Compound; Case; Functional; Remark; Result
fluorinated (001)-oriented m-HfO2 slab with 7.6 bridge-bonded F atoms per nm²; C atom (bonded to 2 C and N) of intact adsorbed aniline, 0.95 nm⁻² coverage; r2SCAN on r2SCAN+rVV10 geometries; "one of several forms of this termination; the surface is metastable, as it has a lower form"; "Bader charge of C (ground state) 0.40 e; Bader charge of C (with the core hole, counting its charge) -0.88 e; adsorbate's gain of Bader electrons with the core hole (which overstates the charge transfer) 0.10"
clean Cu2O(111); "C atom (bonded to O and Mo; one of 4 alike) of intact adsorbed Mo(CO)6, 0.81 nm⁻² coverage"; r2SCAN on r2SCAN+rVV10 geometries; "another termination may be more stable; the surface is metastable, as it has a lower form; partly dissociated, with a bond stretched by over 18%; includes a rearrangement of the slab; a bond of the surface opens; less sure, as electrons probably drifted into a level that the hole pulls down"; "Bader charge of C (with the core hole, counting its charge) 0.30 e; adsorbate's gain of Bader electrons with the core hole (which overstates the charge transfer) 0.46"
bare Pt(111); "C atom (in C2H5; bonded to 2 H and C, and to Pt of the surface; one of 2 alike) of reacted GaEt3 (split into C2H5Ga (on Pt) and 2 × C2H5 (on Pt)), coverage 0.94 per nm²"; r2SCAN on r2SCAN+rVV10 geometries; other products may be lower; "Bader charge of C (ground state) -0.05 e; Bader charge of C (with the core hole, counting its charge) -1.03 e; adsorbate's gain of Bader electrons with the core hole (which overstates the charge transfer) 0.83"
(101) face of alpha-cristobalite SiO2 carrying 4.9 hydroxyls per square nanometre as single silanols; "C atom (in C8H24N4O3Ta; bonded to 3 H and N; one of 7 alike) of the adsorbed product of the step O-Ta(NMe2)4* + O3 → O-Ta(NMe2)3(NMeCH2-OOOH)* (earlier: Ta(NMe2)5 binds at O-H and loses NMe2 as HNMe2), 0.61 nm⁻² coverage"; r2SCAN on r2SCAN+rVV10 geometries; the product may have lower forms; "Bader charge of C (ground state) 0.42 e; Bader charge of C (with the core hole, counting its charge) -0.75 e; adsorbate's gain of Bader electrons with the core hole (which overstates the charge transfer) 0.09; range of the initial-state C 1s shifts over the like atoms (highest less lowest) 0.74 eV"